First-principles data

crystal & symmetry & system & method & result \\
\hline
Ti2Ta2Zn & Fmmm & (001) surface, 11.0 Å film & r2SCAN+SOC & mean density of states in a window of roughly ±0.2 eV centred on E$_{F}$ 1.125 states/eV per atom \\
HfZrAsP (11$\bar{2}$0) surface & R3m & 7.3 Å film & DFT-PBEsol & mean density of states in a window of roughly ±0.2 eV centred on E$_{F}$ 0.416 states/eV per atom \\
Sr8MgIn2 & Immm & (010) surface, 9.6 Å film & r2SCAN+D3(BJ) & mean density of states in a window of roughly ±0.2 eV centred on E$_{F}$ 0.773 states/eV per atom \\
Ca$_{3}$Mg$_{4}$La (110) surface & P4/mmm & 11.1 Å film & hybrid DFT (HSE06) & mean density of states in a window of roughly ±0.2 eV centred on E$_{F}$ 0.781 states/eV per atom \\
Ir$_{5}$CoAl$_{4}$ & - & (110) film, about 8 Å thick, with Rh for the outermost Co & DFT (r2SCAN) & mean density of states in a window of roughly ±0.2 eV centred on E$_{F}$ 0.594 states/eV per atom; spin polarization around the Fermi energy -8.68 %; highest spin moment of any atom 2.245 Bohr magnetons \\
MgPt$_{5}$Pd$_{2}$ (100) surface & I4/mmm & 5.8 Å film & r2SCAN+SOC & mean density of states in a window of roughly ±0.2 eV centred on E$_{F}$ 1.232 states/eV per atom \\
TaMoN2 & P-3m1 & (11-20) surface, 8.6 Å film & mBEEF & mean density of states in a window of roughly ±0.2 eV centred on E$_{F}$ 0.451 states/eV per atom \\
U$_{2}$Pt$_{2}$In (100) surface & P4$_{2}$/mnm & 3.7 Å film & DFT-PBEsol & mean density of states in a window of roughly ±0.2 eV centred on E$_{F}$ 2.637 states/eV per atom; spin polarization around the Fermi energy 54.59 %; highest spin moment of any atom 1.973 Bohr magnetons \\